Formula & Case & Functional & Wiberg bond index (WBI) of the Sn–water bond \\
\hline
[Sn(H2O)6]⁴⁺(aq) & octahedral, singlet & ωB97M-V/SMD//B3LYP-D4 with no outer waters & 0.45 \\